1. reaction Ir(MeCp)(chd)* → Ir(cyclo[C(CH2)CHCHCHCH])(chd)* + H* on Ir(211), chd: 1,3-cyclohexadiene: rev-vdW-DF2 C-H bond length in the transition state (breaking bond) 1.48 Å, abs(ν_imag) at the TS, rigid slab 833 1/cm, Q_ads^TS (Bader, net) -0.22 e, E_ZPE(TS) − E_ZPE(IS) -0.17 eV
2. W(110) (clean surface), reaction Hf(NMe2)4 → C8H23HfN4* + H* (by C-H scission; Hf(NMe2)4 = tetrakis(dimethylamido)hafnium) at a full inhibitor layer of butanoic acid (bound by nPrCOOH → C4H7O* + O* + ½ H2; 4.0 per nm²), 1.48 nm² surface unit cell: rev-vdW-DF2//r²SCAN+rVV10 (remark: not checked against measurements; a product has no bond to the surface, and might desorb) reaction energy with the products still adsorbed, referenced to the separated reactants -0.11 eV
3. SiO2 on strain-relaxed Si0.25Ge0.75(001), Ge atom (bonded to 1 H at 1.53 Å, 2 Si at 2.37 to 2.43 Å and 1 Ge at 2.45 Å; 1.4 Å into the Si0.25Ge0.75 from the interface) in a stack: HSE06 ΔSCF (remark: atoms' shifts narrowly missed their lab check; one small model of the interface; the alloy is an ordered stand-in) EB − ⟨EB⟩ for Ge 2p (average taken inside the Si0.25Ge0.75) -0.15 eV
4. Si(100)-(2×1), with one H on each dimer atom, etch step (*Si)2(*SiH)SiH + Cl2(g) → (*Si)(*SiH)SiHCl + *SiCl (Cl2 breaking the Si-Si back bond), 1.18 nm² cell: rev-vdW-DF2//r²SCAN+rVV10 (remark: not checked against measurements) binding energy of the reactant on the surface before reaction (negative if bound) -0.29 eV
5. TiCl4 + AlH3 → AlH3Cl + TiCl3 reaction with all species adsorbed on Al-terminated Al3Ti(110): harmonic transition-state theory on r²SCAN+rVV10//rev-vdW-DF2 (remark: the same calculation in rev-vdW-DF2 missed its lab check on barriers; may include the slab's own magnetism) common logarithm of the rate constant of the back reaction in s⁻¹ per site, at 300 °C and unit coverages 6.9
6. Pt3Bi2Se2 (No. 199), DFT-r2SCAN optimised crystal structure: DFT-PBEsol resistivity–mean free path product, constant-λ approximation 32.6 ×10⁻¹⁶ Ω m²
7. C2H2_ad → 2 CH_ad on Al/Rh-terminated RhAl(110): harmonic transition-state theory on r²SCAN+rVV10//rev-vdW-DF2 (remark: the same calculation in rev-vdW-DF2 missed its lab check on barriers) log10 kf(200 °C) in s⁻¹ -9.0, log10 kf(300 °C) in s⁻¹ -5.1, log10 kf(400 °C) in s⁻¹ -2.4, common logarithm of the rate constant of the back reaction in s⁻¹ per site, at 300 °C and unit coverages 6.5, log10 of the reactive sticking probability at 300 °C -0.1
8. gas-phase dissociative electron attachment e⁻ + Rh(acac) → Rh + acac⁻, acac: acetylacetonato: ωB97M-V//ωB97X-D3(BJ) (remark: not checked against measurements; a ground state's spin is unsure; spin-contaminated; an atom's spin-orbit lowering may be too small) minimum energy thermochemically required for the reaction at 0 K 0.75 eV
9. P21/c-phase HfO2 with 12.5% of the cation sites taken by Sc and 6.25% of the anion sites taken by F, stress-free, Hf28Sc4O60F4 SQS supercell, one configuration: HSE06 on r²SCAN+rVV10 geometries (remark: not checked against measurements) shift of the highest occupied level from its position in the polar Pca2_1 phase, using anion alignment 0.01 eV, lowest unoccupied level relative to that of the polar Pca21 phase, aligned at the anions -0.29 eV
10. amorphous SiO2 surface bearing 4.1 OH groups per nm², HfCl4 adsorbed on a full inhibitor layer of CF3COOH (bound by CF3COOH + OH* → C2O2F3* + H2O; 3.4 per nm²), less one molecule per cell,, 1.45 nm² surface unit cell, gas-phase pressure of 10 Pa: transition-state theory on ωB97M-V//r²SCAN+rVV10 (remark: not checked against measurements; one patch of a glass that a learned potential made; the slab has a lower form; with estimated vibrations) log10 of the fractional coverage of physisorbed or chemisorbed intact molecules in equilibrium with the gas at 250 °C, not counting reactions -3.5
11. gas-phase dissociation AlF3(py)⁻ → AlF3⁻ + pyridine, py: pyridine: ωB97M-V//ωB97X-D3(BJ) (remark: not checked against measurements) ΔE_diss(0 K) 2.13 eV
12. m-HfO2, C-on-Hf substitution, under the most favourable growth conditions for the dopant, Δμ_C = -1.89 eV and Δμ_Hf = -9.21 eV relative to the elemental phases: r²SCAN with HSE06 band edges + a polaron self-interaction correction (remark: not checked against measurements) formation energy at the VBM for charge state +1 1.19 eV
13. the reaction Al(CH3CH(CH2)CH3)3Cl* + TaCl4* → Al(CH3CH(CH2)CH3)2Cl* + Ta(CH3CH(CH2)CH3)Cl4* on Al-terminated Al3Ta(110): r²SCAN+rVV10//rev-vdW-DF2 (remark: this method puts whole depositions too far uphill; the program warned about an electronic state; a pose with a barely broken bond is lower) reaction energy at infinite separation of the adsorbed species 0.30 eV
14. near-interfacial V_O in an amorphous Al2O3/SiO2 bilayer, both layers amorphous, z = 0.6 Å into a-Al2O3 (z = 0 at interface 1), bonding neighbors: 1 Al, 1 Si: TASK (remark: one site in one model; a metastable level in HSE06; the same calculation in HSE06 missed its lab check) thermodynamic charge-state transition energy (+1/0) measured from the valence band top of amorphous Al2O3 1.49 eV
15. Ru(0001) (clean surface), TaCl5 adsorbed, 1.01 nm² surface unit cell: r²SCAN+rVV10 d(Ta_ads–Ru_surf), shortest 2.49 Å, d(Cl_ads–Ru_surf), shortest 2.43 Å, maximum adsorption-induced Ta–Cl bond stretching in the molecule 15 %, net Bader charge of the adsorbed molecule -0.68 e
16. gas-phase reaction CH3C(O)CHO → OCHCO + CH3: RPBE//PBE0-D3(BJ) (remark: not checked against measurements) ΔrH(298 K) 285.8 kJ/mol
17. single Mn atom on suspended single-layer 1T-PtS2 with one V_S in the top face: rev-vdW-DF2 on r²SCAN+rVV10 geometries (remark: the same calculation in r2SCAN+rVV10 missed its lab check) transition-state energy relative to the isolated atom, for passage through the sheet -1.93 eV, saddle-point energy for permeation through the sheet, relative to an adatom on the pristine sheet 0.78 eV
18. Lu3SnC (No. 221), DFT-r2SCAN optimised crystal structure: HSE06 + Boltzmann transport with a constant mean free path (remark: the same calculation in r2SCAN missed its lab check) Hall carrier density at 295 K from the absolute value of the average Hall coefficient 0.916 ×10²² cm⁻³, Hall mobility per nanometre of carrier mean free path (T = 295 K) 3.38 cm2/V·s
19. NiAl (No. 221), constant hydrostatic P = 8 GPa, tension ∥ [100], other σij relaxed, σ and ε referenced to the state under P alone: DFT-r2SCAN ε_trans along [010] at ε_axial = +30% -9.8 %, ε_trans along [010] at ε_axial = +32.5% -10.2 %, ε_trans along [010] at ε_axial = +35% -10.5 %, ε_trans along [010] at ε_axial = +37.5% -10.7 %
20. amorphous MgSiO3, reaction Mg-O + H2O → Mg-OH + H-O of one molecule with one Mg-O bond, at one 1.91 Å bond picked for a low transition state, with the attacked Mg bonded to 5 O, and the leaving O to 1 Si and 2 Mg at angles of 88° and 170° to the bond, at the transition state: r²SCAN+rVV10 (remark: a learned potential made the glass; other bonds change too; the attacked bond doesn't fully break) attacked-Mg Bader charge 1.72 e, q_Bader(leaving O) -1.53 e, Bader charge on the O atom of the molecule -1.43 e, q_Bader(transferred H) 0.66 e
21. free pair of neutral indium and tin atoms, lowest-lying state found, measured from the free-atom dissociation limit: scalar-relativistic LDA (remark: not checked against measurements) energy relative to the separated atoms at R = 1.4 Å 46.49 eV, energy relative to the separated atoms at R = 1.5 Å 29.75 eV, energy relative to the separated atoms at R = 1.6 Å 18.87 eV, energy relative to the separated atoms at R = 1.8 Å 6.915 eV, energy relative to the separated atoms at R = 2 Å 1.594 eV, energy relative to the separated atoms at R = 2.2 Å -0.716 eV
22. amorphous indium zinc oxide (In:Zn = 5:1 in atomic ratio) with interstitial hydrogen, sample mean, EF at the conduction-band edge, referenced to ½H2: HISS (remark: a learned potential made the glass; not checked against measurements) formation energy of the most favorable site in the +1 charge state -1.36 eV, defect formation energy at the lowest-energy site (q = -1, only the hydride counted for q = -1) 0.54 eV
23. low-density a-InGaZnO4 (ρ = 5.53 g/cm³), In atom (bonded to 5 O at 2.05 to 2.59 Å), melt-quench model no. 7, without defects: LAK on r²SCAN geometries (remark: such values missed their lab check, which had only other elements; a learned potential made the glass) nuclear quadrupole interaction constant C_Q(¹¹⁵In) -224 MHz
24. ferroelectric orthorhombic (Pca2_1) Hf0.5Zr0.5O2 with 6.25% uncompensated oxygen vacancies (per O site), stress-free, Hf16Zr16O60 SQS supercell, one configuration: DFT-r2SCAN (remark: not checked against measurements) Hill bulk modulus, BH 198 GPa, shear modulus G (VRH) 106 GPa
25. the aqueous cleavage of the In-Sb bond of In(OH)2(H2O)-SbH2 (a cluster model of InSb) by HCl, 3 further explicit waters, etchant at 1 mol/L, its parts already together, an alternative to the lowest path found, a path on which the metal first binds the new group: ωB97M-V/C-PCM//B3LYP-D4 (remark: this method missed its lab check; the vibrations don't confirm a saddle; the metal has fewer neighbors than in many solids, so may react far more easily than its film; the metal may hold too few waters; ωB97M-V's barriers on metals are below measured ones) Gibbs free energy barrier at 25 °C (largest rise from the reactants or any preceding minimum) 172.6 kJ/mol
26. gas-phase dissociation Htriaz⁺ (rearranged) → (CH3)2CHNN⁺ (as loosely held pieces) + NHiPr, parent molecule: 1,3-diisopropyltriazene: ωB97M-V//ωB97X-D3(BJ) (remark: not checked against measurements; the ion is at best metastable) ΔE_diss(0 K) 0.88 eV
27. amorphous AlN, one Ne atom, at one cell's lowest site, centred 2.34 Å from the nearest atom of the undisturbed glass, closest contact Ne to Al 2.41 Å: rev-vdW-DF2 on r²SCAN+rVV10 geometries (remark: not checked against measurements; a learned potential made the glass) dissolution energy (referenced to the free gas, negative if favorable) 1.32 eV
28. TiSi2 (Strukturbericht C54), (131) twin boundary, Al on Ti site, 0.73 nm² of boundary area per solute atom, cell axes in order of increasing length a, b, c: RPBE (remark: not checked against measurements) solute binding energy at the most stable site relative to a substitutional site in bulk TiSi2, negative if bound -0.59 eV
29. gaseous InH(NMe2)2⁻, doublet, anion of: bis(dimethylamido)hydridoindium: ωB97X-D3(BJ) In–H distance (center to ligand) 1.802 Å, shortest In–N bond length (central atom to ligand) 2.126 Å, maximum In–N distance (central atom to ligand) 2.139 Å, smallest hydrogen–indium–nitrogen angle 106 °, largest ∠H–In–N 112 °, N–In–N interatomic angle 99 °
30. O⁺ elimination from MoO2⁺ in vacuum to yield MoO: ωB97M-V//ωB97X-D3(BJ) (remark: not checked against measurements) ΔE_diss(0 K) 11.41 eV
31. Ta4N3 (No. 139), W-on-Ta substitution, ordered alloy, lowest-energy inequivalent site: DFT-r2SCAN (remark: not checked against measurements) defect formation energy of dissolved W, chemical potentials fixed by bulk W and bulk Ta 1.50 eV
32. aqueous [Co(C2H4O7P2)(H2O)4]²⁻, octahedral, quartet, ligand bound by 2 phosphoryl O, protonated at alcohol O; ligand, in any protonation state: 1-hydroxyethane-1,1-diphosphonate: ωB97M-V/SMD//B3LYP-D4 with no outer waters HOMO energy -8.735 eV, lowest unoccupied molecular orbital (LUMO) energy (state may be diffuse) 0.691 eV, solvation free energy (continuum model) -1080.6 kJ/mol, molecular dipole moment referenced to the center of mass 29.37 D